DFT results

* rhombohedral Hf<sub>2</sub>ZnN [R-3m], (11-20) facet, 6.4 Å film: DFT (LDA) calculated band gap 0.00 eV
* celestine (strontium sulphate), (001) facet, 3.4 Å film: hybrid DFT (HSE06) mean distance to the nearest neighbour 1.661 Å, distance between the film's outermost nuclei 2.656 Å, shortest distance between two atoms 1.461 Å
* La2PdCu3Zn4 [P-4m2], Co substituting for Cu (5-fold site), 1 in 12: SG4 density of states within about 0.4 eV of the Fermi level 0.672 states/eV per atom
* monoclinic Ag<sub>3</sub>TeSe<sub>2</sub>SF [Cm]: M06-HF calculated band gap 6.88 eV
* tetragonal HfRu<sub>2</sub>Si<sub>2</sub> [I4/mmm], Ge atom occupying a Si lattice site (GeSi), 1 in 10: rev-vdW-DF2 (remark: doubtful: it includes the strain energy of another functional's geometry) substitution energy 0.99 eV
* triclinic CuWO4 [P-1], Y substituting for W, 1 in 4: r2SCAN0 (remark: not the ground state) calculated gap between filled and empty levels 2.823 eV, net spin moment of the cell 3 μB, largest spin moment on one atom 1.190 μB
* rhombohedral Ca<sub>4</sub>AuAg<sub>2</sub> [R-3m], Pt atom occupying an Ag lattice site (PtAg), 1 in 8: hybrid DFT (HSE06) density of states within about 0.4 eV of the Fermi level 0.559 states/eV per atom
* orthorhombic LaNi<sub>2</sub>Zn<sub>5</sub> [Immm], (010) facet, 10.8 Å film: mBEEF density of states within about 0.2 eV of the Fermi level 0.495 states/eV per atom
* hexagonal TaCrB<sub>4</sub> [P6/mmm], (11-20) facet, 9.2 Å film: TM (remark: doubtful) work function 4.99 eV
* triclinic SnZnO<sub>2</sub> [P-1]: HLE16 calculated band gap 2.32 eV
* MgAs<sub>2</sub>, (001)-cut slab, about 8 Å thick, with Sb for the outermost As: hybrid DFT (HSE06) ionization potential 4.77 eV
* tetragonal MgHfIr<sub>2</sub> [P4/mmm], (110) facet, 9.1 Å film: DFT-PBEsol work function 4.55 eV
* cubic barium metastannate, Hf atom occupying a Sn lattice site (HfSn), 1 in 8: hybrid DFT (HSE06) calculated widest gap near the Fermi level 3.262 eV, calculated gap between filled and empty levels 3.262 eV [measured: undoped BaSnO3 (cubic perovskite, Pm-3m): band gap 3.0 eV (indirect, approximate)]
* K2PtSb2 [Cmcm]: PET-MAD-S 1.6 (machine-learned potential) lowest optical phonon at the zone centre (negative if imaginary) 20.28 cm⁻¹
* orthorhombic Mn<sub>6</sub>B<sub>2</sub>Si [Immm]: DFT-PBEsol lattice constant a 6.641 Å, lattice constant b 6.741 Å, lattice constant c 7.477 Å
* tetragonal LaCoSb<sub>2</sub> [P4/nmm], (101) facet, 8.0 Å film: hybrid DFT (HSE06) density of states within about 0.2 eV of the Fermi level 0.241 states/eV per atom, spin polarisation near the Fermi level -2.95 %, largest spin moment on one atom 1.915 μB